Computed values

| Compound | Symmetry | Theory | Electron-phonon coupling λ with 0.05 holes per atom in r2SCAN | Logarithmic mean energy of the phonons that couple with 0.05 holes per atom in r2SCAN [meV] | Superconducting temperature by anisotropic theory with 0.05 holes per atom in r2SCAN [K] | Superconducting temperature with 0.05 holes per atom in r2SCAN [K] |
|---|---|---|---|---|---|---|
| h-BN | P6_3/mmc | r2SCAN meta-GGA | 0.16 | 38.1 | 0.0 | 0.0 |